Task: estimate the r2SCAN+rVV10 result for Ce-substituted Pbca ZrO2 (antipolar orthorhombic), Ce/(all cations) = 12.5% (on a (001) polar-phase template at -2% epitaxial strain, in its own energetically favored orientation, one Zr28Ce4O64 quasirandom configuration).
Answer: effective coordination number of Ce 6.8, mean bond length of Ce 2.268 Å, effective coordination number of Zr 6.8, mean bond length of Zr 2.153 Å, effective coordination number of O 3.4 and mean bond length of O 2.162 Å